We ran r²SCAN on an In atom (bonded to 6 O; to 5 O without the defect; 2.84 Å from the defect) at interstitial H (charge -1; as a hydroxyl; nearest metals In at 2.7 Å, In at 2.8 Å, In at 2.8 Å, In at 2.8 Å and In at 2.9 Å) in amorphous In-Zn-O with In:Zn = 5:1 (remark: not checked against measurements; a learned potential made the glass; metals trap two of the electrons, and in HSE06 such forms are almost never as stable as charge +1; includes a lasting rearrangement of the glass; without the cell's charged background, about 0.2 eV higher per unit of positive charge; with the core hole its sign may differ) and found that its initial-state In 1s core-level binding energy shift relative to the In average in the defect-free film is 0.00 eV and its initial-state In 1s core-level shift (CLS) from the same atom's binding energy in the pristine structure is 0.01 eV. When an O atom (bonded to 2 In and 2 Zn; 2.78 Å from the defect) at an O vacancy (charge 0; the missing O was bonded to 1 In and 3 Zn; nearest metals Zn at 1.6 Å, In at 1.6 Å, Zn at 2.3 Å, Zn at 3.0 Å and Zn at 3.1 Å) in amorphous InGaZnO4 of low density (4.75 g/cm³) is calculated with LAK on r2SCAN geometries (remark: such values missed their lab check; a learned potential made the glass; includes a lasting rearrangement of the glass), the ¹⁷O C_Q is 2.24 MHz. We ran r²SCAN on planar-constrained hexagonal h-AlN with 4.17% of the cations replaced by Ca and 2.08% by V (stress-free, one quasi-random Al45Ca2VN48 cell) (remark: not checked against measurements) and found that its ΔE relative to wurtzite is 210.9 meV per formula unit. We ran transition-state theory on r2SCAN+rVV10 on the reaction O-SiMe3* + BCl3 → O-BCl2* + SiMe3Cl (inhibitor's displacement; following O-H* + SiMe3(NMe2) → O-SiMe3* + HNMe2; the grafted Si is bonded to one O of the surface) on alpha-cristobalite SiO2 (101) surface, single silanol coverage 4.9 /nm² (1.63 nm² cell) (remark: not checked against measurements) and found that its log10 of the gas-surface reaction rate in s⁻¹ per free site at a reactant gas pressure of 1 Torr and 100 °C is -17.1, its log10 of the gas-surface reaction rate in s⁻¹ per free site at a reactant gas pressure of 1 Torr and 200 °C is -13.6, its log10 of the gas-surface reaction rate in s⁻¹ per free site at a reactant gas pressure of 1 Torr and 300 °C is -11.4, its log10 of the gas-surface reaction rate in s⁻¹ per free site at a reactant gas pressure of 1 Torr and 400 °C is -9.7, its log10 of the rate constant in s⁻¹ from the adsorbed state at 100 °C is -13.0 and its log10 of the rate constant in s⁻¹ from the adsorbed state at 200 °C is -7.9. We ran r2SCAN+rVV10 on a wurtzite-type Al0.67Sc0.33N(0001) capacitor with Ti-terminated TiN(111) electrodes at zero bias (8 cation planes thick, ordered alloy with zigzag chains of the rarer cation, at +2% biaxial strain, rock-salt TiN strained to fit the film, abrupt single-domain model, at the interface that the polarization points toward) (remark: not checked against measurements) and found that its interplanar distance from the film's interfacial cation layer to the nearest electrode plane is 2.57 angstrom, its buckling of the interfacial electrode plane is 0.23 angstrom, its Bader charge summed over the near half of the electrode, per interface area is 0.43 e/nm², its mean N Bader charge (outermost N sites of the film) is -2.24 e and its maximum protrusion of film nitrogen beyond the film's outermost cations is -0.47 angstrom. When the aqueous [Co(H2O)6]²⁺ ion (octahedral, quartet) is calculated with B3LYP-D4/C-PCM with no outer waters, the maximum harmonic vibrational wavenumber is 3825 1/cm. We ran r2SCAN molecular dynamics on the recoil ejection of F from the surface of initially bare TiN(100), then modified (N replaced by 3 F: 2.8 per nm²) (kick along the outward normal to the F atom, which has 2 F-Ti bonds to the surface and is outermost, 0.71 nm² cell at 0 K) (remark: not checked against measurements; the fragment may still share charge with the slab where its flight was stopped) and found that its estimated outward translational energy of the desorbed F atom after a recoil of 9.757 eV is 0.66 eV. When Zr(NMe2)4 adsorbed on hydroxylated bixbyite Y2O3(111), with 3.1 bridging OH per nm² (coverage 0.52 per nm², intact) is calculated with RPBE-D3//r2SCAN+rVV10 (remark: not checked against measurements), the electronic adsorption energy ΔE_ads, exothermic negative is -1.88 eV. When a C atom (in CH3; bonded to 3 H, and to Si of the surface; one of 3 alike) of reacted AlMe3 (split into Al (on N) and 3 × CH3 (on Si)) on bare β-Si3N4 (0001) surface (coverage 0.67 per nm²) is calculated with r2SCAN ΔSCF on r2SCAN+rVV10 geometries (remark: its lab check passed, but had no case like this; the surface is metastable, as it has a lower form; other products may be lower), the C 1s core-level binding energy (CLBE, from the surface's pre-adsorption vacuum level, aligned to one measured peak) is 289.43 eV. When gaseous IrF2Cl2⁺ (singlet, cation of: dichlorodifluoroiridium) is calculated with ωB97X-D3(BJ) (remark: a ground state's spin is unsure), the stockholder (Hirshfeld) charge on Ir is 0.80 e, the Hirshfeld charge on each F atom is -0.06 e and the Hirshfeld charge on each Cl atom is 0.16 e. We ran r2SCAN + Boltzmann transport with a constant mean free path on YIrSn in Pnma (r2SCAN structure, axes b < a < c) (remark: this method missed its lab check; a component's sign depends on the scattering that is assumed; the bands' parts of the mean Hall coefficient nearly cancel, so unequal scattering could change even its sign; so anisotropic that a polycrystal's value can lie far from the mean) and found that its ordinary R_H (B ∥ a, B → 0, 295 K) is 3.00 ×10⁻¹⁰ m³/C, its initial slope dρ_H/dB of the ordinary Hall resistivity for B ∥ b at 295 K (negative if electron-like) is -0.883 ×10⁻¹⁰ m³/C, its R_H (ordinary, B → 0, B ∥ c, T = 295 K, negative if electron-like) is 0.410 ×10⁻¹⁰ m³/C and its orientationally averaged weak-field ordinary Hall coefficient at 295 K is 0.842 ×10⁻¹⁰ m³/C. We ran transition-state theory on optB88-vdW//r2SCAN+rVV10 on the reaction Hf(NMe2)4 → Hf(NMe2)3* + NMe2* (Hf(NMe2)4 = tetrakis(dimethylamido)hafnium) at a full inhibitor layer of benzaldehyde (bound by benzaldehyde → C7H5O* + ½ H2; 2.5 per nm²) on pristine Ru(0001) (1.57 nm² cell, gas at 10 Pa) (remark: not checked against measurements; an unconfirmed saddle; the inhibitors move aside, over an unknown barrier; with estimated vibrations) and found that its log10 k_fwd (k_fwd in s⁻¹, adsorbed reactant) at 250 °C is -10.7. We ran r2SCAN+rVV10 on tetragonal (P42/nmc) Hf0.5Zr0.5O2 with Y on 12.5% of the cation sites and Ta on 12.5% of the cation sites (stress-free, one quasi-random Hf12Zr12Y4Ta4O64 cell) (remark: this method missed its lab check) and found that its energy difference from the polar Pca2_1 phase, E − E(Pca2_1) is 3.6 meV per formula unit. We ran CCSD(T)//ωB97X-D3(BJ) on the CoCl(OH2)⁺ + Cl + 2e⁻ channel in electron ionization of gaseous CoCl2(OH2) (remark: not checked against measurements) and found that its thermodynamic threshold (T = 0 K) is 11.32 eV. We ran r2SCAN-D4//PBE0-D3(BJ) on the gas-phase reaction AlMe2(GeH3) → AlMe2 + GeH3 (remark: not checked against measurements) and found that its bond dissociation enthalpy at 298 K is 274.0 kJ mol⁻¹. We ran GGA-PBEsol on a B_Be center in α-beryllium oxide (charge -1, B relaxed off the site) and found that its interatomic distance between B and the 4th nearest of the oxygen atoms neighboring it or its starting position is 2.66 angstrom and its longitudinal spring constant between boron and its 4th nearest oxygen atom among the neighbors of its relaxed and initial positions is -1.0 eV/Å². We ran optB88-vdW//rev-vdW-DF2 on Al(N(CH3)2)Cp adsorbed on Al/Ni-terminated NiAl(110) (remark: the same calculation in rev-vdW-DF2 missed its lab check) and found that its formation energy (reference phases: Al(s), CH4(g), NH3(g), H2(g)) is 5.20 eV. We ran LAK on r2SCAN geometries on an O atom (bonded to 3 Ga; to 2 Ga and 1 Zn without the defect; 2.80 Å from the defect) at interstitial H (charge -1; as H on metal; nearest metals Zn at 1.5 Å, Ga at 2.1 Å, In at 3.3 Å, Zn at 3.4 Å and Ga at 3.5 Å) in amorphous In-Ga-Zn-O (In:Ga:Zn = 1:2:1) (remark: such values missed their lab check; a learned potential made the glass; usually not the lowest form at this charge; includes a lasting rearrangement of the glass) and found that its ¹⁷O C_Q is 4.82 MHz. When a C_Al center in B3 aluminum arsenide (neutral, 1 unpaired electron, 1e20 defects/cm³) is calculated with PBEsol (partly with r2SCAN force constants) + T-matrix and Boltzmann transport (remark: the same calculation in r2SCAN missed its lab check; leaves out scattering by the defect's spin or reorientation; the change in the bonds probably reaches beyond the atoms calculated; from a small supercell, whose images affect the defect strongly), the mean inverse phonon lifetime at 0.5 THz from defect-induced force-constant changes alone is 0.011 ns⁻¹, the mean inverse phonon lifetime at 1 THz from defect-induced force-constant changes alone is 0.20 ns⁻¹, the mean inverse phonon lifetime at 1.5 THz from defect-induced force-constant changes alone is 1.5 ns⁻¹, the mean inverse phonon lifetime at 2 THz from defect-induced force-constant changes alone is 9.5 ns⁻¹, the mean inverse phonon lifetime at 3 THz from defect-induced force-constant changes alone is 61 ns⁻¹ and the mean inverse phonon lifetime at 4 THz from defect-induced force-constant changes alone is 49 ns⁻¹. When the gas-phase reaction Ge(tBu)4 → GeH(tBu)3 + Me2C=CH2 is calculated with transition-state theory on ωB97M(2)//PBE0-D3(BJ) (remark: not checked against measurements), the log10 of the high-pressure-limit unimolecular rate constant k∞ in s⁻¹ at 200 °C is -29.0, the log10 of the high-pressure-limit unimolecular rate constant k∞ in s⁻¹ at 300 °C is -21.3 and the log10 of the high-pressure-limit unimolecular rate constant k∞ in s⁻¹ at 400 °C is -16.0. We ran GGA-PBEsol on the band of the symmetric N-C stretch of CH3 bonded to N (mixed with the rock of CH3 bonded to N; one mode per cell) at the reacting site after the step Ge-H* + SiMe3(NMe2) → Ge-NMe2* + SiHMe3 on H-passivated Ge(100)-2×1 surface made up of H–Ge–Ge–H dimers (1.3 nm² cell) (remark: the product may have lower forms) and found that its harm. freq. is 949 1/cm. We ran rev-vdW-DF2 on the trimolybdenum silicide(110) surface in Pm-3n, No. 223 (outer planes as cut: Mo2/Mo2/Mo2/Si2 at depths of 0.0/0.9/1.7/2.6 Å) (remark: not checked against measurements) and found that its WF is 4.20 eV. We ran B3LYP-D4/C-PCM on the second transition state in the aqueous cleavage of the In-O bond of [In(OH)3-OSi(OH)3]⁻ (a cluster model of a silicate of In) by HF with H3O⁺ (3 further explicit waters, etchant at 1 mol/L, its parts already together, a path on which the metal first binds the new group; at this point: 2 H transfers) and found that its In–O distance to the leaving group is 2.245 angstrom and its imaginary-mode frequency ν_i (magnitude) is 887 1/cm. We ran r²SCAN on Al-doped polar orthorhombic Hf0.75Zr0.25O2 (Pca2₁) with Al on 12.5% of cation sites and charge-compensating vacancies on 3.12% of O sites (stress-free, one quasi-random Hf21Zr7Al4O62 cell, single domain, axis 1 the long one and 3 along the polarization as counted from fluorite) (remark: not checked against measurements) and found that its e33 is -2.58 C m⁻², its e31 is -2.34 C m⁻², its e32 is -1.26 C m⁻², its e15 is -0.09 C m⁻² and its e24 is 0.58 C m⁻². When crystalline Si3Ge (P-4m2) with 7.5×10²⁰ cm⁻³ of Te impurities at 6.25% Ge-site occupancy (ordered alloy, periodic array of neutral dopants, at the undoped r2SCAN lattice, site symmetry -42m) is calculated with r²SCAN (remark: not checked against measurements), the mean bond distance between the tellurium atom and its first neighbours is 2.662 angstrom, the off-site displacement of the tellurium atom is 0.00 angstrom and the average nearest-neighbor distance of the replaced atom in the undoped crystal is 2.396 angstrom. We ran r²SCAN on a Zn atom (bonded to 4 O at 1.94 to 2.15 Å) in amorphous In-Ga-Zn-O (In:Ga:Zn = 10:1:1) (defect-free, quenched sample 2) (remark: such values missed their lab check; a learned potential made the glass) and found that its C_Q(⁶⁷Zn) is 37.7 MHz and its quadrupolar asymmetry parameter η_Q is 0.29. When Pt3Ge2 in Cmcm (r2SCAN structure, axes a < c < b) is calculated with GGA-PBEsol, the average carrier speed at the Fermi level is 6.97 ×10⁵ m/s. We ran r2SCAN+rVV10 + harmonic transition-state theory on rescaled rev-vdW-DF2 geometries and vibrations on C diffusion into the Ir(111) surface (1.7 C atoms/nm², from its most stable site up to 2.15 Å deep to that 2.15 to 4.3 Å deep) and found that its common logarithm of the first-order rate constant (s⁻¹) at 200 °C is -20.2, its common logarithm of the first-order rate constant (s⁻¹) at 300 °C is -14.4 and its common logarithm of the first-order rate constant (s⁻¹) at 400 °C is -10.4. We ran harmonic transition-state theory on rev-vdW-DF2 on the reaction Al(EtCp)(CH3)2* → Al(CH3)2* + (EtCp)* on Al/Co-terminated CoAl(110) (remark: this method missed its lab check on barriers; only an estimate, as no saddle converged) and found that its base-10 logarithm of the forward reaction rate constant in s⁻¹ at 200 °C is 11.2, its base-10 logarithm of the forward reaction rate constant in s⁻¹ at 300 °C is 11.7, its base-10 logarithm of the forward reaction rate constant in s⁻¹ at 400 °C is 12.1, its base-10 logarithm of the per-site reverse rate constant in s⁻¹ at 300 °C and unit coverages is 8.6 and its log10 of the reactive sticking probability at 300 °C is 0.0. When MoOF4 + AlH(CH3)2 → MoH(O)F3 + Al(CH3)2F (gas-phase ligand exchange) is calculated with transition-state theory with Eckart tunneling on PW6B95-D3(BJ)//ωB97X-D3(BJ) (ωB97X-V for some structures) (remark: not checked against measurements; in ωB97M-V at 300 °C it's limited by collisions, so only an upper bound; overstated, as the saddle lies below the reactants), the log₁₀ of the rate coefficient in cm³ molecule⁻¹ s⁻¹ at 100 °C in the high-pressure limit is -9.5, the log₁₀ of the rate coefficient in cm³ molecule⁻¹ s⁻¹ at 200 °C in the high-pressure limit is -9.4, the log₁₀ of the rate coefficient in cm³ molecule⁻¹ s⁻¹ at 300 °C in the high-pressure limit is -9.4 and the log₁₀ of the rate coefficient in cm³ molecule⁻¹ s⁻¹ at 400 °C in the high-pressure limit is -9.4. We ran PBEsol ΔSCF on HSE06 geometries on an O atom (bonded to 2 Si at 1.61 to 1.72 Å with an angle of 146°; 3.3 Å from the defect's centre; 0.8 Å into the Si from the interface) at interstitial H (charge -1; 3.1 Å into the Si from the interface) in a stack of SiO2 on Si(001) (model 2) (remark: atoms' shifts narrowly missed their lab check; one small model of the interface; includes this model's interface dipole) and found that its O 1s XPS peak shift toward higher binding energy from the average position inside the amorphous SiO2 before the defect is introduced is -2.27 eV, its initial-state term of the O 1s XPS chemical shift, measured from the mean peak position within the amorphous SiO2 layer of the model without the defect is -0.82 eV and its total minus initial-state O 1s BE shift, both measured from the mean line inside the amorphous SiO2 with the defect absent is -1.45 eV. We ran r2SCAN on r2SCAN+rVV10 geometries on an N atom (bonded to 2 Ru and Al of the surface) of reacted NF3 (split into N (on Al and Ru) and 3 × F (on Al and Ru)) on clean RuAl(110) slab (coverage 1.00 per nm²) (remark: other products may be lower) and found that its Bader effective charge of nitrogen in the ground state is -1.06 e, its final-state partial charge on N from Bader analysis, including the charge of the core hole is -1.05 e and its Bader electron gain ΔN of the adsorbate in response to core ionization (overestimates the transferred charge) is 0.99.